Simulation summary

- amorphous Ga-Zn oxide (Ga:Zn = 1:1), Ga atom (bonded to 4 O; 3.90 Å from the defect) at interstitial H (charge -1; as H on metal; nearest metals Zn at 1.6 Å, Ga at 1.8 Å, Zn at 2.4 Å, Ga at 3.0 Å and Zn at 3.1 Å): r²SCAN (remark: such values missed their lab check; a learned potential made the glass; usually not the lowest form at this charge) ⁷¹Ga QCC (C_Q) 9.8 MHz, quadrupole asymmetry parameter η 0.37
- a-In–Ga–Zn–O with cation ratio In:Ga:Zn = 1:1:4, Zn atom (bonded to 5 O at 1.98 to 2.16 Å), defect-free, quenched sample 5: r²SCAN (remark: such values missed their lab check; a learned potential made the glass) ⁶⁷Zn quadrupolar coupling constant C_Q -11.9 MHz, quadrupole asymmetry parameter η 0.68
- fluorinated monoclinic HfO2(-111) surface (18.3 F/nm²), N atom (bonded to 2 H and N, and to Hf of the surface; donating an H bond to F; one of 2 alike) of intact adsorbed N2H4, coverage 0.76 per nm²: HSE06 ΔSCF on r²SCAN+rVV10 geometries (remark: its lab check passed, but had no case like this; the surface is metastable, as it has a lower form; a bond of the surface opens) N 1s binding energy (referenced to the vacuum level of the adsorbate-free surface, calibrated to one measured line) 407.94 eV
- hydroxylated monoclinic ZrO2(-111), with 4.5 bridging OH per nm², band of the Hf-O stretch of O bonded to Hf and Zr (one mode per cell) at the reacting site after the step O-HfCl3* + H2O → O-HfCl2(OH)* + HCl (earlier: HfCl4 binds at O-H and loses Cl as HCl), 1.3 nm² cell: r²SCAN+rVV10 (remark: the product may have lower forms) mean length of the bonds involved in the stretch 1.917 Å, bond-parallel Cartesian force constant k∥ between the two bonded atoms 19.9 eV/Å², participation of the named motion in the band 60 %
- zinc-blende GaP [F-43m], Au on Ga's site, charge -2, atom: P with 3 Ga at 2.31 Å and 1 Au at 2.39 Å, 2.4 Å from the defect: r²SCAN ΔSCF (remark: such values missed their lab check, which had only other elements; one k-point can split like atoms by about 0.3 eV) P 2p core-level shift relative to the perfect crystal -0.96 eV, initial-state contribution to the P 2p core-level shift relative to the perfect crystal -0.94 eV, final-state contribution to the P 2p core-level shift relative to the perfect crystal -0.02 eV
- a free-standing (100) film of 8 cation layers cut from tetragonal (P42/nmc) Hf0.5Zr0.5O2, indexed on a 3.6 × 3.6 × 5.2 Å cell, Hf and Zr in alternate planes, with 1 × (O replaced by 2 Cl) on each face per 37 Å² cell: r²SCAN on r²SCAN+rVV10 geometries (remark: not checked against measurements; the bare film is only metastable) substitution energy per O replaced with 2 Cl, relative to the clean slab, with HCl as reactant and H2O as by-product (negative if exothermic) -2.635 eV
- pristine (0001) surface of hexagonal La2O3, ordered monolayer of the thiol C4H10S (R-SH → RS* + H*, R = butyl, H* on a surface anion), 4.99 molecules per nm², 2 per cell: rev-vdW-DF2 (remark: includes a rearrangement of the surface) tail gauche bond count 0 per cell, average number of bonds to the surface 3 per molecule, mean d(S_mol–La_surf) 3.05 Å
- wet-etch step in which aqueous F⁻ with NH4⁺ cleaves the Si-Si bond of SiH(OH)2-SiH3 (cluster model of Si), 3 further explicit waters, etchant at 1 mol/L, its parts already together, associative path: r²SCAN-D4/SMD//B3LYP-D4 (remark: this method missed its lab check) Gibbs free energy of activation ΔG‡ at 25 °C for the greatest climb from the reactants or any previously reached minimum 46.8 kJ/mol, base-10 logarithm of the per-bond Eyring rate in s⁻¹ at 25 °C and a pre-associated etchant concentration of 1 mol L⁻¹ 4.6
- 4H-SiC [P63mc], Ag on Si's site, 4H polytype, charge -2, spin 1/2, on the hexagonal site of Si, about C1 symmetry, nucleus: Si with 4 C at 1.83 to 1.90 Å, 4.94 Å from the atom with the most spin: DD-PBE0 on HSE06 geometries (remark: rough, as it's sensitive to the k-mesh; the isotropic part lacks core polarization) ²⁹Si isotropic hyperfine coupling constant 15.6 MHz, A_dip(²⁹Si) (A∥ = A_iso + 2A_dip) -0.83 MHz
- cobalt silicide (CoSi) [P2_13, No. 198], H diffusing interstitially, no tunneling, under 1 bar of H2, as if the solution stayed dilute and no compound formed: RPBE + harmonic transition-state theory on rescaled r²SCAN geometries and vibrations (remark: not checked against measurements; one hop wasn't confirmed by a DFT saddle, so a barrier may be higher) base-10 logarithm of the permeability in atoms per meter per second at 100 °C -5.8, base-10 logarithm of the permeability in atoms per meter per second at 400 °C 5.4, base-10 logarithm of the permeability in atoms per meter per second at 800 °C 10.6
- C on O's site near the interface of amorphous Al2O3 on amorphous InGaZnO4, 3.5 Å into the amorphous InGaZnO4 from interface 2: TASK (remark: one site in one model; the glass itself may hold the carrier; a nearby site is lower; a lower state of another sort isn't counted; includes a wider rearrangement of the stack; an unsure charge correction; the same calculation in HSE06 missed its lab check) (+6/+4) charge transition level above the a-InGaZnO4 VBM 1.66 eV
- gaseous MoBr2(CO)4, name: dibromotetracarbonylmolybdenum: binary-encounter-Bethe (BEB) theory on Hartree-Fock orbitals with an ωB97M-V threshold (remark: not checked against measurements) kiz (Maxwellian, Te = 2 eV) 7.8e-16 m³/s, kiz (Maxwellian, Te = 3 eV) 5.4e-15 m³/s
- the reactant complex of the gas-phase oxidative addition Ir(hfac)(CO) + HI → IrH(hfac)I(CO), singlet; hfac: hexafluoroacetylacetonate: ωB97M-V//ωB97X-D3(BJ) (remark: not checked against measurements) H(298 K) − ΣH(free reactants, 298 K) -131.3 kJ/mol
- P diffusion along the Σ9 (114)[1-10] symmetric tilt grain boundary in bcc Mo: GGA-PBEsol (remark: the same calculation in r2SCAN missed its lab check) Q along [1-10] (formation + migration) 1.59 eV, Q along [22-1] (formation + migration) 3.40 eV, change in diffusion activation energy from bulk to boundary (direction of lowest activation energy) -2.31 eV, lowest grain-boundary diffusion activation energy relative to bulk, including the segregation energy -4.28 eV
- GaAs [F-43m], interstitial O at the As core of the Lomer edge dislocation, Burgers vector 1/2⟨110⟩, line along ⟨110⟩, glide plane (001), core structure: 5/7 ring, one defect per 16.0 Å of line: dielectric-dependent r²SCAN hybrid on r²SCAN geometries (remark: the same calculation in r2SCAN missed its lab check in Si; may be much too strong, as the cell's other dislocations add to the shear; includes the potential of a charged line, which depends on the cell; the crystal between the cell's cores is strongly sheared) dislocation binding energy (positive = attractive), EF at 47% of the gap above the VBM, charge -2 at the core and 0 in the bulk 1.75 eV
- wurtzite BeO [P6_3mc, No. 186], substitutional B impurity at the Be site (BBe), net spin 1 μB at charge 0 and 0 μB at charge -1: r²SCAN (remark: one charge is never the lowest (negative U); such energies were too low in their lab check) vertical PL energy, conduction band electron captured by the defect at q = 0 0.05 eV, vertical optical transition energy for electron ionization at q = -1 5.01 eV, Eem for hole capture at q = -1 (vertical, if radiative) 3.55 eV, vertical optical ionization energy, hole to the valence band, initial charge state 0 8.51 eV